Compound; Case; Functional; Nearest-neighbour distance from adsorbate Ru to surface Ru [Å]; Shortest adsorbate-to-substrate C–Ru bond distance [Å]; Shortest adsorbate-to-substrate O–Ru bond distance [Å]; Longest Ru-C bond length in the adsorbate [Å]; Maximum C-C bond length within the adsorbate [Å]; Longest C-O bond length in the adsorbate [Å]
Ru(chd)(CO)3 adsorbed on Ru(0001) precovered with 10.1 O per nm²; 1.59 nm² cell, chd: 1,3-cyclohexadiene; rev-vdW-DF2; 2.73; 2.19; 2.15; 2.26; 1.54; 1.25